Calculated properties

amorphous oxide of In and Ga in the atomic ratio 2:1, O atom (bonded to 3 In and 1 Ga at 1.85 to 2.36 Å) (the lower in coupling of 2 such), defect-free, quenched sample 3 / LAK on r²SCAN geometries (remark: such values missed their lab check; a learned potential made the glass) / nuclear quadrupole coupling constant C_Q of ¹⁷O: -2.45 MHz
amorphous In-Zn oxide (In:Zn = 1:2), O atom (bonded to 2 In and 2 Zn; 3.67 Å from the defect) at an O vacancy (charge +2; the missing O was bonded to 2 In and 2 Zn; nearest metals Zn at 2.2 Å, In at 2.5 Å, Zn at 2.6 Å, In at 2.6 Å and Zn at 3.3 Å) / LAK on r²SCAN geometries (remark: such values missed their lab check; a learned potential made the glass) / nuclear quadrupole coupling constant C_Q of ¹⁷O: -2.14 MHz
amorphous oxide of In and Ga in the atomic ratio 1:5, O atom (bonded to 1 In and 2 Ga; 2.98 Å from the defect) at interstitial H (charge -1; as H on metal; nearest metals Ga at 1.5 Å, Ga at 2.6 Å, Ga at 2.7 Å, In at 2.8 Å and Ga at 3.1 Å) / HSE06 on r²SCAN geometries (remark: such values missed their lab check; a learned potential made the glass; usually not the lowest form at this charge; includes a lasting rearrangement of the glass; the sign means little, as η is near 1) / nuclear quadrupole coupling constant C_Q of ¹⁷O: 2.82 MHz
amorphous In-Zn oxide (In:Zn = 2:1), O atom (bonded to 4 In; 3.63 Å from the defect) at an O vacancy (charge 0; the missing O was bonded to 4 In; nearest metals In at 1.4 Å, In at 2.0 Å, In at 2.4 Å, In at 2.8 Å and Zn at 3.7 Å) / r²SCAN (remark: such values missed their lab check; a learned potential made the glass) / nuclear quadrupole coupling constant C_Q of ¹⁷O: 2.24 MHz / asymmetry η_Q of the quadrupole coupling tensor: 0.52
amorphous phase of In-Ga-Zn-O with 1:1:2 cation stoichiometry, O atom (bonded to 1 In, 1 Ga and 2 Zn at 1.86 to 2.39 Å), defect-free, quenched sample 7 / LAK on r²SCAN geometries (remark: such values missed their lab check; a learned potential made the glass) / nuclear quadrupole coupling constant C_Q of ¹⁷O: 2.57 MHz
amorphous oxide of In and Ga in the atomic ratio 1:2, O atom (bonded to 1 In and 2 Ga; 3.27 Å from the defect) at interstitial H (charge -1; as a hydroxyl; nearest metals Ga at 2.3 Å, Ga at 2.4 Å, Ga at 2.6 Å, Ga at 3.0 Å and In at 3.3 Å) / LAK on r²SCAN geometries (remark: such values missed their lab check; a learned potential made the glass; metals trap two of the electrons, and in HSE06 such forms are almost never as stable as charge +1) / nuclear quadrupole coupling constant C_Q of ¹⁷O: 3.81 MHz
amorphous oxide of In and Zn in the atomic ratio 1:3, O atom (bonded to 1 In and 3 Zn; 3.63 Å from the defect) at an O vacancy (charge 0; the missing O was bonded to 2 In and 1 Zn; nearest metals Zn at 1.2 Å, In at 1.9 Å, In at 2.1 Å, Zn at 3.2 Å and Zn at 3.4 Å) / LAK on r²SCAN geometries (remark: such values missed their lab check; a learned potential made the glass) / nuclear quadrupole coupling constant C_Q of ¹⁷O: -2.95 MHz
amorphous phase of In-Ga-Zn-O with 1:3:6 cation stoichiometry, O atom (bonded to 2 Ga and 1 Zn; 1.89 Å from the defect) at interstitial H (charge -1; as a hydroxyl; nearest metals Zn at 2.4 Å, Ga at 2.4 Å, Ga at 2.6 Å, Ga at 2.8 Å and Zn at 3.1 Å) / LAK on r²SCAN geometries (remark: such values missed their lab check; a learned potential made the glass; metals trap two of the electrons, and in HSE06 such forms are almost never as stable as charge +1; the sign means little, as η is near 1) / nuclear quadrupole coupling constant C_Q of ¹⁷O: -3.75 MHz
amorphous Ga-Zn oxide (Ga:Zn = 1:2), O atom (bonded to 1 Ga and 3 Zn; 3.28 Å from the defect) at an O vacancy (charge +2; the missing O was bonded to 1 Ga and 3 Zn; nearest metals Ga at 2.1 Å, Zn at 2.4 Å, Zn at 2.4 Å, Zn at 2.6 Å and Zn at 3.3 Å) / LAK on r²SCAN geometries (remark: such values missed their lab check; a learned potential made the glass; includes a lasting rearrangement of the glass) / nuclear quadrupole coupling constant C_Q of ¹⁷O: -2.11 MHz
amorphous In-Ga-Zn oxide (In:Ga:Zn = 4:1:1), O atom (bonded to 3 In; 3.45 Å from the defect) at an O vacancy holding one H (charge -1; as H on metal; the missing O was bonded to 4 In; nearest metals In at 1.6 Å, In at 2.0 Å, In at 2.3 Å, In at 2.7 Å and In at 3.8 Å) / r²SCAN (remark: such values missed their lab check; a learned potential made the glass; it may ionize in a larger cell; metals trap two of the electrons, and in HSE06 such forms are almost never as stable as charge +1) / nuclear quadrupole coupling constant C_Q of ¹⁷O: 4.85 MHz / asymmetry η_Q of the quadrupole coupling tensor: 0.64
amorphous Ga-Zn oxide (Ga:Zn = 2:1), O atom (bonded to 2 Ga and 1 Zn at 1.82 to 1.91 Å), defect-free, quenched sample 8 / r²SCAN with semicore states (remark: such values missed their lab check; a learned potential made the glass) / nuclear quadrupole coupling constant C_Q of ¹⁷O: 4.47 MHz
amorphous In-Ga oxide (In:Ga = 1:1), O atom (bonded to 3 In and 1 Ga at 1.87 to 2.35 Å), defect-free, quenched sample 5 / LAK on r²SCAN geometries (remark: such values missed their lab check; a learned potential made the glass) / nuclear quadrupole coupling constant C_Q of ¹⁷O: -2.02 MHz
amorphous Ga-Zn oxide (Ga:Zn = 5:1), O atom (bonded to 2 Ga and 1 Zn at 1.84 to 2.10 Å), defect-free, quenched sample 7 / LAK on r²SCAN geometries (remark: such values missed their lab check; a learned potential made the glass) / nuclear quadrupole coupling constant C_Q of ¹⁷O: 4.55 MHz
amorphous oxide of In and Zn in the atomic ratio 1:5, O atom (bonded to 2 In and 2 Zn at 1.93 to 2.24 Å), defect-free, quenched sample 4 / LAK on r²SCAN geometries (remark: such values missed their lab check; a learned potential made the glass; the sign means little, as η is near 1) / nuclear quadrupole coupling constant C_Q of ¹⁷O: -2.94 MHz
amorphous phase of In-Ga-Zn-O with 2:1:3 cation stoichiometry, O atom (bonded to 1 In, 1 Ga and 1 Zn at 1.85 to 2.05 Å), defect-free, quenched sample 5 / LAK on r²SCAN geometries (remark: such values missed their lab check; a learned potential made the glass) / nuclear quadrupole coupling constant C_Q of ¹⁷O: 4.51 MHz
amorphous In-Ga-Zn oxide (In:Ga:Zn = 5:1:3), O atom (bonded to 2 In and 2 Zn; 3.76 Å from the defect) at interstitial H (charge -1; as a hydroxyl; nearest metals Zn at 2.3 Å, Zn at 2.4 Å, In at 2.5 Å, Zn at 2.7 Å and Ga at 2.8 Å) / HSE06 on r²SCAN geometries (remark: such values missed their lab check; a learned potential made the glass; the structure isn't a minimum in HSE06; it may ionize in a larger cell; metals trap two of the electrons, and in HSE06 such forms are almost never as stable as charge +1; includes a lasting rearrangement of the glass; the sign means little, as η is near 1) / nuclear quadrupole coupling constant C_Q of ¹⁷O: -1.60 MHz
amorphous In-Zn oxide (In:Zn = 5:1), O atom (bonded to 2 In and 2 Zn; 3.76 Å from the defect) at interstitial H (charge -1; as a hydroxyl; nearest metals Zn at 2.4 Å, In at 2.6 Å, In at 2.6 Å, In at 2.7 Å and In at 2.9 Å) / LAK on r²SCAN geometries (remark: such values missed their lab check; a learned potential made the glass; metals trap two of the electrons, and in HSE06 such forms are almost never as stable as charge +1; includes a lasting rearrangement of the glass) / nuclear quadrupole coupling constant C_Q of ¹⁷O: 2.35 MHz
amorphous phase of In-Ga-Zn-O with 3:1:2 cation stoichiometry, O atom (bonded to 1 In, 1 Ga and 1 Zn; 3.14 Å from the defect) at interstitial H (charge -1; as H on metal; nearest metals Zn at 1.6 Å, Zn at 1.8 Å, Zn at 3.0 Å, Zn at 3.6 Å and Ga at 3.7 Å) / r²SCAN (remark: such values missed their lab check; a learned potential made the glass; usually not the lowest form at this charge; includes a lasting rearrangement of the glass) / nuclear quadrupole coupling constant C_Q of ¹⁷O: 5.29 MHz / asymmetry η_Q of the quadrupole coupling tensor: 0.35
amorphous In-Ga-Zn oxide (In:Ga:Zn = 2:3:1), O atom (bonded to 2 In and 1 Zn at 1.95 to 2.08 Å), defect-free, quenched sample 4 / LAK on r²SCAN geometries (remark: such values missed their lab check; a learned potential made the glass) / nuclear quadrupole coupling constant C_Q of ¹⁷O: 3.17 MHz
amorphous InGaZnO4, O atom (bonded to 2 In and 1 Zn; 3.61 Å from the defect) at an O vacancy (charge +2; the missing O was bonded to 2 Ga and 1 Zn; nearest metals Zn at 2.1 Å, Ga at 2.4 Å, Zn at 2.9 Å, Ga at 2.9 Å and In at 3.1 Å) / HSE06 on r²SCAN geometries (remark: such values missed their lab check; a learned potential made the glass) / nuclear quadrupole coupling constant C_Q of ¹⁷O: 4.09 MHz
amorphous phase of In-Ga-Zn-O with 1:4:1 cation stoichiometry, O atom (bonded to 3 Ga and 1 Zn; to 2 Ga and 1 Zn without the defect; 3.40 Å from the defect) at an O vacancy holding two H (charge +2; as one H on metal and a hydroxyl; the missing O was bonded to 1 In, 1 Ga and 1 Zn; nearest metals Ga at 2.0 Å, In at 2.2 Å, Zn at 2.2 Å, Ga at 3.2 Å and Ga at 3.8 Å) / HSE06 on r²SCAN geometries (remark: such values missed their lab check; a learned potential made the glass) / nuclear quadrupole coupling constant C_Q of ¹⁷O: -3.67 MHz
amorphous In-Ga-Zn oxide (In:Ga:Zn = 10:1:1), O atom (bonded to 2 In and 1 Ga; 3.31 Å from the defect) at an O vacancy with one H 2.3 Å away (charge -1; as H on metal; the missing O was bonded to 3 In; the metals nearest to the vacant site are In at 1.5 Å, In at 1.9 Å, In at 2.3 Å, In at 3.1 Å and In at 3.5 Å) / LAK on r²SCAN geometries (remark: such values missed their lab check; a learned potential made the glass; it may ionize in a larger cell; metals trap two of the electrons, and in HSE06 such forms are almost never as stable as charge +1; the sign means little, as η is near 1) / nuclear quadrupole coupling constant C_Q of ¹⁷O: -3.29 MHz
amorphous phase of In-Ga-Zn-O with 3:2:1 cation stoichiometry, O atom (bonded to 3 In and 1 Ga; 2.70 Å from the defect) at an O vacancy with one H 3.5 Å away (charge -1; as H on metal; the missing O was bonded to 1 Ga and 3 Zn; the metals nearest to the vacant site are Zn at 1.5 Å, Ga at 1.7 Å, Zn at 2.0 Å, In at 3.3 Å and Ga at 3.5 Å) / r²SCAN (remark: such values missed their lab check; a learned potential made the glass; metals trap two of the electrons, and in HSE06 such forms are almost never as stable as charge +1) / nuclear quadrupole coupling constant C_Q of ¹⁷O: 2.94 MHz / asymmetry η_Q of the quadrupole coupling tensor: 0.17
amorphous phase of In-Ga-Zn-O with 1:3:2 cation stoichiometry, O atom (bonded to 2 Ga and 1 Zn; to 2 Ga and 2 Zn without the defect; 2.27 Å from the defect) at an O vacancy holding two H (charge +2; as one H on metal and a hydroxyl; the missing O was bonded to 2 Ga and 2 Zn; nearest metals Zn at 1.5 Å, Ga at 1.9 Å, Zn at 2.2 Å, Ga at 2.3 Å and Ga at 3.3 Å) / HSE06 on r²SCAN geometries (remark: such values missed their lab check; a learned potential made the glass; the sign means little, as η is near 1) / nuclear quadrupole coupling constant C_Q of ¹⁷O: 5.24 MHz